DFT results

O interstitial in 4:2:3 (In:Ga:Zn) amorphous In-Ga-Zn oxide, at a site where it rests at charge 0 as a peroxide ion, with O bonded to Zn at 1.91 Å, Zn at 2.05 Å, and O bonded to In at 2.13 Å, In at 2.28 Å, In at 2.52 Å, Fermi level at the conduction band minimum, against ½O2 by DD-PBE0 (remark: a learned potential made the glass; not checked against measurements, and a related check on crystals missed; a single hole may be bound too weakly; one site in one model) -> formation energy in charge state -1 0.84 eV
the reaction cyclo[C(CCH)CCHCHCH]* → cyclo[C(CCH)CCCHCH]* + H* on Ir(211) by r2SCAN+rVV10//rev-vdW-DF2 (remark: not checked against measurements) -> reaction energy for separately adsorbed reactants and products 0.63 eV
aqueous cleavage of the Si-O bond of Si(OSi(OH)3)2F-OSi(OH)3 (a cluster model of SiO2) by acid hydrolysis with H3O⁺, associative pathway, 3 additional explicit waters, etchant concentration 1 mol/L by LC-ωPBE-D3(BJ)/SMD//B3LYP-D4 (remark: this method missed its lab check; in ωB97M-V/SMD it lies below a neighboring minimum, so is no barrier from that side; probably too high, as the hydronium must stay beside the bond) -> Gibbs energy ΔG of transition state 2 (transfer of hydrogen) relative to the infinitely separated reactants at 25 °C 89.7 kJ/mol, free energy of the third transition state (Si-O bond breaking with hydrogen transfer) with respect to the isolated reactants at 25 °C 88.1 kJ/mol
substrate-free HfO2 film 12 cation layers thick, cut parallel to the (112) plane of the tetragonal P42/nmc crystal, indexed with a = 3.6 Å, b = 3.6 Å, c = 5.2 Å, no adsorbates, symmetry imposed by one-shot HSE06 on r2SCAN+rVV10 orbitals and geometries (remark: this method missed its lab check; keeps its phase only while its symmetry is held; the k-mesh can miss a band edge) -> depth of the bulk valence band maximum below the average of the two surface vacuum levels 6.85 eV
gas-phase reaction TeHEt → Te + C2H6 by CCSD(T)//PBE0-D3(BJ) (remark: not checked against measurements; the products need a change of spin) -> one-step activation enthalpy at 298 K 161.0 kJ/mol
clean NiAl(110), surface Ni atom (bonded to 6 Al and 4 Ni, and to S of the adsorbate; level with the adsorbate-free surface's top heavy atom) beside intact adsorbed EtSH, areal coverage of 1.08 per square nanometer by RPBE ΔSCF on r2SCAN+rVV10 geometries (remark: its lab check passed, but had no case like this) -> Fermi-referenced Ni 2p3/2 XPS binding energy calibrated to a single measured peak 852.81 eV, XPS chemical shift of Ni 2p3/2 from the substrate component -0.06 eV
hydroxylated monoclinic ZrO2(-111), with 4.5 bridging OH per nm², tricarbonyl(trimethylenemethane)ruthenium adsorbed on a full inhibitor layer of 3-hexyne (bound by hexyne + H* → C6H11*; 3.0 per nm²), less one molecule per cell,, 1.33 nm² cell, gas at 10 Pa by transition-state theory on HSE06-D3(BJ)//r2SCAN+rVV10 (remark: not checked against measurements; the reference layer relaxed to a lower form; with estimated vibrations) -> log10(equilibrium coverage) of the molecularly adsorbed species at 250 °C, as a fraction of sites and with reactions neglected -9.1
amorphous SiO2 with 4.1 OH per nm², reaction OH* + Si(nBu)(OH)3 → C4H11O3Si* + H2O (Si(nBu)(OH)3 = butyltrihydroxysilane), 1.45 nm² cell, gas at 10 Pa by transition-state theory on r2SCAN+rVV10 (remark: this method missed its lab check on sticking probabilities; one patch of a glass that a learned potential made; the adsorbed and transition states count from slightly different forms of the surface; the reference surface relaxed to a lower form; the slab has a lower form; with estimated vibrations) -> base-10 logarithm of the per-site net rate in s⁻¹ at 150 °C, assuming no competing reactions -1.4, base-10 logarithm of the per-site net rate in s⁻¹ at 250 °C, assuming no competing reactions -1.6, base-10 logarithm of the per-site net rate in s⁻¹ at 350 °C, assuming no competing reactions -1.8, base-10 logarithm of the per-site net rate in s⁻¹ at 450 °C, assuming no competing reactions -1.9
clean amorphous InGaZnO4 surface, surface O atom (bonded to Ga and In, and to In of the adsorbate; 0.2 Å below the adsorbate-free surface's top heavy atom) beside intact adsorbed InCl3, areal coverage of 0.86 per square nanometer by r2SCAN+rVV10 (remark: one small patch, and a learned potential made the glass) -> O–Ga bond length 1.81 Å, O–In bond length 2.08 Å, length of the O-In bond to the adsorbed species 2.11 Å
Ru(0001) with adsorbed CHCHCHCHC by rev-vdW-DF2 -> Bader net charge Q_ads -0.90 e, work function change upon adsorption at one adsorbate per 1.02 nm² -0.72 eV, highest adsorbate normal-mode frequency (harmonic approximation) 3064 1/cm
cubic BAs [F-43m], point defect F_As, -1 charge state, spin 1/2, F relaxed off-center by HSE06 hybrid DFT -> smallest eigenvalue of the on-site force-constant matrix of F 3.3 eV/Å², on-site IFC of F (intermediate axis) 3.4 eV/Å², F self-force constant along the stiffest principal axis 31.7 eV/Å²
neutral Ni atom interacting with a neutral W atom in vacuum, state: lowest found, energy reference: free atoms by scalar-relativistic CCSD(T) (remark: not checked against measurements) -> interaction energy at a separation of 0.35 Å 7394.2 eV, interaction energy at a separation of 0.8 Å 396.5 eV